Computed values

Compound & Case & Functional & Remark & ΔBE(Si 2p) vs. the mean in the Si interior [eV] \\
\hline
SiO₂/Si(110) stack & Si atom (bonded to 1 H at 1.48 Å and 3 Si at 2.31 to 2.35 Å; 0.9 Å into the Si from the interface) in a stack & r²SCAN ΔSCF on HSE06 geometries & atoms' shifts narrowly missed their lab check; one small model of the interface; the frozen core made Si's shifts 12% too large in test molecules & -0.23 \\